{"formula": "C1 Si3", "sg": "P-4m2, No. 115", "xc": "r²SCAN", "enthalpy of formation [eV per atom]": 0.26}